Simulation summary

RPBE + defect scattering theory run on Al3Zr (I4/mmm), interstitial N next to a vacancy of Zr, D023 structure (remark: not checked against measurements; another form has nearly the same energy) finished: direction-averaged residual resistivity per atomic percent in the dilute limit = 45.3 μΩ cm per at.%
PBEsol + defect scattering theory run on tetragonal copper dialuminide (CuAl2) (No. 140), O_i-V_Cu associate (remark: not checked against measurements) finished: direction-averaged residual resistivity per atomic percent in the dilute limit = 10.9 μΩ cm per at.%